Calculated properties

[PET-OMat-S (machine-learned potential)] Lu4CuIn3 [P4/mmm]: compression modulus = 62 GPa